Computed values

| formula | space group | theory | result |
|---|---|---|---|
| tetragonal CrP$_2$RuSr | I$\bar{4}$m2, #119 | r²SCAN | 4d-projected local density of states at the Fermi level per eV per strontium atom 0.19; 3d-projected local density of states at the Fermi level per eV per chromium atom 0.37; 4d-projected local density of states at the Fermi level per eV per ruthenium atom 0.52; 3p-projected local density of states at the Fermi level per eV per phosphorus atom 0.18 |
| monoclinic B$_2$Rh$_5$ | C2/c, #15 | r²SCAN | 4d-projected local density of states at the Fermi level per eV per rhodium atom 1.28; 2p-projected local density of states at the Fermi level per eV per boron atom 0.095 |